Simulation summary

| Compound | Symmetry | System | Theory | Remark | Result | expt. |
|---|---|---|---|---|---|---|
| NiPtGeSi | Pmn21 | - | MACE-MPA-0 (machine-learned potential) | - | volume 14.6 Å³ per atom | - |
| SnMo3S8 | P-6m2 | neutral antisite sulfur on the molybdenum sublattice (site 2 of 2), simulation box of 36 atoms | optB88-vdW | - | density of states within about 0.4 eV of the Fermi level 0.164 states/eV per atom | - |
| body-centered cubic Mo | - | - | PW91 | - | density of states within about 0.4 eV of the Fermi level 0.677 states/eV per atom | - |
| Ta4N5(001) slab | I4/m | 4.3 Å slab | DFT (r2SCAN) | - | surface energy 1.50 J/m² | - |
| ZnSiN2 | P3m1 | (11-20) surface, 13.8 Å film | PET-MAD-S 1.6 (machine-learned potential) | - | surface energy 1.11 J/m² | - |
| Bi2Te3 | R-3m | free-standing 2D crystal, number of layers: 2 | DFT-LDA | - | electron affinity 4.72 eV | Bi2Te3 (R-3m): electron affinity = 5.2 eV |
| Ga3AlAs2PSb | Pm | - | PET-OMAD-S (machine-learned potential) | - | formation energy -0.28 eV per atom | - |
| GeSi5 | C2/m | arsenic at the silicon position (site 2 of 5), 1 of 30 replaced | DFT-LDA | - | calculated gap between filled and empty levels 0.000 eV | - |
| ZrNiSi2(100) slab | Pmn21 | 3.8 Å slab | DFT (PBEsol) | - | mean distance to the nearest neighbour 2.401 Å; distance between the film's outermost nuclei 2.285 Å; shortest distance between two atoms 2.281 Å | - |
| HfTiNbN3(010) slab | Imm2 | 8.7 Å slab | DFT (PBE) | doubtful | density of states within about 0.2 eV of the Fermi level 0.447 states/eV per atom | - |
| ordered AlP0.2As0.8(100) slab | Imm2 | 4.0 Å slab | RPBE | - | ionization potential 5.49 eV | - |
| LaB12(001) slab | Fm-3m | 11.4 Å slab | PBE+rVV10L | doubtful: it includes the strain energy of another functional's geometry | surface energy 3.49 J/m² | - |
| β-GaAlO3(100) slab | - | 11.8 Å slab | DFT-LDA | doubtful: it includes the strain energy of another functional's geometry | surface energy 0.78 J/m² | - |
| Ru3Ir(100) slab | Imm2 | 6.7 Å slab | DFT (PBE) | - | work function 4.60 eV | - |
| RuNiSi4(100) slab | C2/m | 18.8 Å slab | DFT (r2SCAN) | doubtful: it includes the strain energy of another functional's geometry | surface energy 1.32 J/m² | - |
| InBP2(11-20) slab | P3m1 | 5.5 Å slab | r2SCAN+SOC | - | calculated band gap 0.00 eV | - |
| CsCl-type KI(110) slab | - | 9.2 Å slab | PBE+D4 | - | electron affinity 2.01 eV | KI (Fm-3m): electron affinity = 1.2 eV |
| BaCaF4 | R-3m | (11-20) surface, 8.4 Å film | PBE+D3(BJ) | - | calculated band gap 5.51 eV | - |
| Zn2Ti3O8 | R-3m | - | MACE-MPA-0 (machine-learned potential) | - | formation energy -2.63 eV per atom | - |
| InN | F-43m | - | PET-MAD-S 1.6+D3(BJ) (machine-learned potential) | - | formation energy -0.15 eV per atom | InN (wurtzite, P63mc): formation enthalpy = -21 kJ/mol (298 K) |
| 1T-HfS2 | - | free-standing 2D crystal, number of layers: 5 | HSE06@PBE | - | electron affinity 4.88 eV | - |
| Pb2SnSSe2(11-20) slab | P3m1 | 6.5 Å slab | DFT (PBE) | - | mean distance to the nearest neighbour 2.698 Å; distance between the film's outermost nuclei 4.250 Å; shortest distance between two atoms 2.545 Å | - |
| Sn2Si3C2Ge3(11-20) slab | R3m | 3.7 Å slab | DFT (r2SCAN) | - | electron affinity 4.52 eV | - |
| TaMoCN | P-6m2 | Cl substituting for N, 1 in 8 | DFT (r2SCAN) | doubtful: it includes the strain energy of another functional's geometry | substitution energy 0.53 eV | - |
| W3MoO8 | Imm2 | - | PET-MAD-S 1.6+D3(BJ) (machine-learned potential) | - | bulk modulus 95 GPa | - |
| Ta3As2P(010) slab | Imm2 | 15.2 Å slab | MACE-MPA-0 (machine-learned potential) | - | surface energy 2.29 J/m² | - |
| TiAl4 | R-3m | (11-20) surface, 7.3 Å film | DFT (PBEsol) | - | work function 3.81 eV | - |
| LiBeAs | P4/nmm | - | hybrid DFT (HSE06) | - | calculated band gap 1.66 eV | - |
| ordered Hf0.5Zr0.5S2 | P-3m1 | iodine at the sulfur position (site 3 of 4), 1 of 24 replaced | DFT-LDA | doubtful | net spin moment of the cell 0.000 μB; largest spin moment on one atom 0.000 μB | - |
| CuPt-ordered Ga2PAs | R3m | - | PET-OMat-S+D3(BJ) (machine-learned potential) | - | formation energy -0.34 eV per atom | - |
| ordered Sc0.5Al0.5N | P4/mmm | - | HSE03 | - | calculated band gap 1.63 eV | - |
| ordered Ta0.5Nb0.5P(100) slab | Imm2 | 10.0 Å slab | rSCAN | - | work function 4.77 eV | - |